{"formula": "CH3 adsorbed on Al-terminated γ-TiAl(110) precovered with 15.3 Al per nm²", "case": "1.37 nm² cell", "xc": "rev-vdW-DF2", "shortest interfacial C–Al bond, adsorbate C to surface Al [angstrom]": 1.98, "C–H bond distance in the adsorbate [angstrom]": 1.10}
{"formula": "CHC/IrAl(110) adsorption system (Al/Ir-terminated, 15.6 Al/nm² preadsorbed)", "case": "surface cell area 1.02 nm²", "xc": "rev-vdW-DF2", "shortest interfacial C–Al bond, adsorbate C to surface Al [angstrom]": 1.86, "d_C–C of the adsorbed species [angstrom]": 1.44, "C–H bond distance in the adsorbate [angstrom]": 1.10}